With HSE06, we obtain for Li2Mg [Cmcm] an enthalpy of formation of 0.0 eV per atom. With r2SCAN, we obtain for GaCoFeCr [F4̄3m, no. 216] (fixed CrFeCoSi cell) (remark: doubtful: the cells may be in different spin or electronic states, so their differences needn't come from the stated change) a D(E) averaged from about 0.2 eV below to about 0.2 eV above EF of 0.671 states/eV per atom, a Fermi-surface average of vF of 2.858 10⁵ m/s, a spin polarization around the Fermi energy of -48.07 % and a largest on-site spin moment of 2.820 μB. Calculations on TiSiC₂ [R3m, no. 160] ((0001) plane strained biaxially by +1%) with HSE06 yield a calculated minimum direct energy gap of 1.949 eV, an E(ε) − E(0) of 3.082 meV/atom and a mean biaxial stress (tension positive) of 4.189 GPa. With r2SCAN, we obtain for ordered In₀.₇₅Ga₀.₂₅P₀.₇₅Sb₀.₂₅ [R3m, no. 160] (-1.5% strain applied along the [11̄00] axis) a wavenumber of the lowest-lying optical phonon at the Brillouin zone centre (negative if imaginary) of 39.57 1/cm. With PET-OMat-S (machine-learned potential), we obtain for ordered NbGe₀.₂₅Sn₀.₇₅ [P4̄3m, no. 215] (remark: without LO-TO splitting) a highest phonon wavenumber at q = 0 (without LO–TO splitting) of 259 1/cm. With MS-B86bl, we obtain for Rb4SSe [P4/mmm] a calculated band gap of 2.4 eV. Calculations on AlOsMn [P4/nmm, no. 129] (-1% strain applied along the [100] axis) with MS2 yield a D(E) averaged from about 0.2 eV below to about 0.2 eV above EF of 0.742 states/eV per atom. Calculations on Ni₂Ge [P6₃/mmc, no. 194] ((112̄0) plane strained biaxially by -1%) with r2SCAN yield a D(E) averaged from about 0.2 eV below to about 0.2 eV above EF of 0.574 states/eV per atom, an E(ε) − E(0) of 1.832 meV/atom and a mean biaxial stress (tension positive) of -2.687 GPa. Calculations on InTi₄N₂S [P6̄m2, no. 187] with r2SCAN+rVV10 yield a D(E) averaged from about 0.2 eV below to about 0.2 eV above EF of 0.510 states/eV per atom. With HSE06, we obtain for AlZr₂C [R3m, no. 160] an atomic volume of 17 Å3/atom. Calculations on ordered Cd₀.₂₅Zn₀.₇₅Te₀.₂₅S₀.₇₅ [Amm2, no. 38] with PBEsol yield an atomic volume of 23 Å3/atom. With r2SCAN, we obtain for ordered Y₂Sc₀.₅Al₀.₅N₃ [C2/m, no. 12] an enthalpy of formation of -1.7 eV per atom. Calculations on MoIrRuNb [Pmmm, no. 47] with HSEsol yield an atomic volume of 15 Å3/atom. Calculations on GaAlTe₃ [P2₁/m, no. 11] with LDA yield a conduction-band effective mass of 0.28 m0. With r2SCAN+D4, we obtain for Mg2ZnO3 [Cc] (-2.4% biaxial strain in the (001) plane) a mean high-frequency relative permittivity of 3.204 and a n∞ (orientational average) of 1.790. Calculations on ordered In₀.₆Ga₀.₄P₀.₈Sb₀.₂ [Cm, no. 8] (under +2.25% shear between [100] and [010]) with r2SCAN yield a wavenumber of the lowest-lying optical phonon at the Brillouin zone centre (negative if imaginary) of 58.96 1/cm. Calculations on Al₃AgTi₂ [R3̄m, no. 166] with SevenNet-0 (machine-learned potential) yield a second-order elastic constant C44 of 40.99 GPa, a Voigt-Reuss-Hill Poisson ratio ν_VRH of 0.324, a longitudinal sound speed in the polycrystalline material of 6.131 km s⁻¹, a S-wave velocity of the polycrystalline material of 3.126 km s⁻¹ and a θD from elastic constants of 408.8 K. With PBEsol, we obtain for monoclinic BiBa₂SbO₆ a calculated band gap of 1.8 eV. With LDA, we obtain for Al₂K₂Po₃Te [Fmm2, no. 42] a conduction-band effective mass of 0.27 m0. With HSE06+D3(BJ), we obtain for TiTeS [Cm, no. 8] an atomic volume of 22 Å3/atom. With HSE06, we obtain for InWTi₂ [P4/mmm, no. 123] an enthalpy of formation of -0.2 eV per atom. Calculations on Zn₃Ca₂SrBa₆ [Cmm2, no. 35] ((001) plane strained biaxially by -1.5%) with r2SCAN yield an atomic volume of 43 Å3/atom. With PBEsol+SOC, we obtain for InAl₂Co₄Ge [Pmmm, no. 47] (remark: doubtful: it includes the strain energy of another functional's geometry) a ΔE_mix vs. Pmmm Co₄Al₃Ge and Pmmm Co₄In₃Ge of 34.28 meV/atom. Calculations on Ti₄HfSc [P6̄, no. 174] with PET-OMAD-S (machine-learned potential) yield a θD from elastic constants of 330.0 K.